Computed values

BaAlGe in P63/mmc by HSE03 → density of electronic states g(E) within roughly 0.4 eV on either side of the Fermi level 0.438 states/eV per atom
Hf1 N4 Nb1 Ta2 in No. 156, neutral Ta vacancy (V_{Ta}) (site 2 of 2), 32-site supercell by r2SCAN+rVV10 → density of electronic states g(E) within roughly 0.4 eV on either side of the Fermi level 0.264 states/eV per atom
tetragonal Fe2B, O substituting for B (O_{B}), O doping level: 12.5% by r2SCAN → density of electronic states g(E) within roughly 0.4 eV on either side of the Fermi level 0.492 states/eV per atom, electron spin polarization in an energy window around EF -35.70 %, net spin magnetic moment per cell 39.43 Bohr magnetons, maximum site-projected spin moment 2.791 Bohr magnetons
IrGe4 in C2/c, neutral Ir interstitial, 30-atom cell by r2SCAN (remark: doubtful: the cells may differ in a second way, such as a distortion that only some of them made, so their differences needn't come from the stated change) → density of electronic states g(E) within roughly 0.4 eV on either side of the Fermi level 0.217 states/eV per atom
Ge1 N2 Ti4 in No. 63, Sn substituting for Ti (Sn_{Ti}) (14-fold site), 1 of 24 replaced by r2SCAN+SOC → density of electronic states g(E) within roughly 0.4 eV on either side of the Fermi level 0.496 states/eV per atom
B1 Co3 Fe1 Y1 in No. 191 by HSE06 → density of electronic states g(E) within roughly 0.4 eV on either side of the Fermi level 0.315 states/eV per atom, electron spin polarization in an energy window around EF -18.85 %, maximum site-projected spin moment 3.035 Bohr magnetons; vs observed: ordered moment 1.1 μB (for Fe, 300 K, 6i site, neutron diffraction)
L12 PtNi3 in No. 221, As substituting for Pt (As_{Pt}), 1 of 8 replaced by OFR2 → density of electronic states g(E) within roughly 0.4 eV on either side of the Fermi level 1.382 states/eV per atom, net spin magnetic moment per cell 16.66 Bohr magnetons, maximum site-projected spin moment 0.678 Bohr magnetons
L12 TiPd3 in Pm-3m by MS-B86bl → density of electronic states g(E) within roughly 0.4 eV on either side of the Fermi level 0.681 states/eV per atom
A15 V3Ge in No. 223, Nb substituting for Ge (Nb_{Ge}), 1 of 8 replaced by TM → density of electronic states g(E) within roughly 0.4 eV on either side of the Fermi level 1.124 states/eV per atom
Bi4 P3 Se1 in No. 6 by LDA → density of electronic states g(E) within roughly 0.4 eV on either side of the Fermi level 0.383 states/eV per atom
Ca6 Mg2 N1 in No. 225, neutral N vacancy (V_{N}), 36-site supercell by r2SCAN+D4 → density of electronic states g(E) within roughly 0.4 eV on either side of the Fermi level 0.791 states/eV per atom
Co1 Ni1 Ti1 Zn1 in No. 216 by HSE06 → density of electronic states g(E) within roughly 0.4 eV on either side of the Fermi level 0.575 states/eV per atom
Ru2 Sc1 Zr1 in No. 225, neutral Ru-on-Zr antisite defect (Ru_{Zr}), 32-site supercell by PBEsol (remark: doubtful: the average over energy may be far from the value at the Fermi level itself, and can even change the other way) → density of electronic states g(E) within roughly 0.4 eV on either side of the Fermi level 0.515 states/eV per atom
Pd7ZnAs2Te2 in I4/mmm, neutral Pd vacancy (10-fold site), 24-atom cell by vdW-DF-C09 → density of electronic states g(E) within roughly 0.4 eV on either side of the Fermi level 0.435 states/eV per atom
Hf5 Si3 in No. 193, Ga substituting for Si (Ga_{Si}), 1 of 12 replaced by HSEsol → density of electronic states g(E) within roughly 0.4 eV on either side of the Fermi level 0.342 states/eV per atom
Co3 Ni1 Ru2 in No. 6, neutral Ru vacancy (V_{Ru}) (site 2 of 4), 36-site supercell by GAM → density of electronic states g(E) within roughly 0.4 eV on either side of the Fermi level 1.223 states/eV per atom, electron spin polarization in an energy window around EF -33.04 %, net spin magnetic moment per cell 41.14 Bohr magnetons, maximum site-projected spin moment 1.910 Bohr magnetons
Hf2 Se2 Te4 Ti1, neutral Te vacancy (V_{Te}) (next to 1 Hf and 2 Ti) in a sheet, 27-site supercell by v2-sregTM → density of electronic states g(E) within roughly 0.4 eV on either side of the Fermi level 0.403 states/eV per atom
Al1 Cu2 Ti1 in No. 99, neutral Cu vacancy (V_{Cu}) (next to 1 Al, 4 Cu and 4 Ti), 48-site supercell by SOGGA → density of electronic states g(E) within roughly 0.4 eV on either side of the Fermi level 0.493 states/eV per atom
AgInSe2 in R-3m, Mn substituting for Ag, 1 in 7 by vdW-DF → density of electronic states g(E) within roughly 0.4 eV on either side of the Fermi level 0.222 states/eV per atom, electron spin polarization in an energy window around EF 15.21 %, net spin magnetic moment per cell 4.849 Bohr magnetons, maximum site-projected spin moment 4.376 Bohr magnetons
Mo3 Re1 S4 Se4 in No. 25, neutral Se-on-Mo antisite defect (Se_{Mo}) (site 3 of 3), 24-site supercell by LDA → density of electronic states g(E) within roughly 0.4 eV on either side of the Fermi level 0.393 states/eV per atom
Nb3 S4 in No. 176, Ag substituting for Nb (Ag_{Nb}), 1 of 12 replaced by GFN1-xTB (tight binding) → density of electronic states g(E) within roughly 0.4 eV on either side of the Fermi level 0.897 states/eV per atom
La2ZrPd9 in P4/mmm, neutral Pd vacancy (site 4 of 4), 24-atom cell by OFR2 → density of electronic states g(E) within roughly 0.4 eV on either side of the Fermi level 0.231 states/eV per atom
Ca1 Nb1 O7 Si2 in No. 5 by r2SCAN+SOC → density of electronic states g(E) within roughly 0.4 eV on either side of the Fermi level 0.466 states/eV per atom
G-phase MnAl12, Ag substituting for Mn (Ag_{Mn}), 1 of 4 replaced by PBEsol → density of electronic states g(E) within roughly 0.4 eV on either side of the Fermi level 0.336 states/eV per atom
Cr4NiGaS8 in I-4m2, neutral Ga-on-Cr antisite, 28-atom cell by r2SCAN+rVV10 (remark: doubtful: the cells may be in different spin or electronic states, so their differences needn't come from the stated change) → density of electronic states g(E) within roughly 0.4 eV on either side of the Fermi level 0.159 states/eV per atom, electron spin polarization in an energy window around EF -75.61 %
In3 Pt2 Y2 in No. 12, neutral In-on-Pt antisite defect (In_{Pt}), 28-site supercell by HISS → density of electronic states g(E) within roughly 0.4 eV on either side of the Fermi level 0.439 states/eV per atom
Co1 Mo1 Si1 in No. 62 by r2SCAN+rVV10 → density of electronic states g(E) within roughly 0.4 eV on either side of the Fermi level 0.769 states/eV per atom
tetragonal Nb4N3, Sc substituting for Nb (Sc_{Nb}) (4-fold site), 1 of 20 replaced by r2SCAN → density of electronic states g(E) within roughly 0.4 eV on either side of the Fermi level 0.410 states/eV per atom
Ge1 Si4 Sn3 in No. 35, neutral Sn vacancy (V_{Sn}) (next to 2 Si and 2 Sn), 32-site supercell by PBEsol → density of electronic states g(E) within roughly 0.4 eV on either side of the Fermi level 0.241 states/eV per atom
Al3 Cu1 Ni2 in No. 11 by HSE06 → density of electronic states g(E) within roughly 0.4 eV on either side of the Fermi level 0.219 states/eV per atom
C3 Ga2 Hf5 in No. 12 by optPBE-vdW → density of electronic states g(E) within roughly 0.4 eV on either side of the Fermi level 0.278 states/eV per atom
C1 P3 Se3 Y8 in No. 166, Lu substituting for Y (Lu_{Y}) (6-fold site), 1 of 16 replaced by r2SCAN+SOC → density of electronic states g(E) within roughly 0.4 eV on either side of the Fermi level 0.454 states/eV per atom